Computed values

Calculations on a pair made of a vacancy on the silicon sublattice and a phosphorus-on-silicon substitution in 3C-silicon carbide (3C polytype, charge 0, spin 3/2, about Cs symmetry, nucleus: Si with 4 C at 1.84 to 1.90 Å, 3.72 Å from the atom with the most spin, mean of 2 alike) with DD-PBE0 on HSE06 geometries (remark: the isotropic part lacks core polarization) yield an isotropic ²⁹Si hyperfine parameter A_iso of 8.64 MHz and an anisotropic ²⁹Si hyperfine constant b (A∥ = a + 2b) of 0.15 MHz.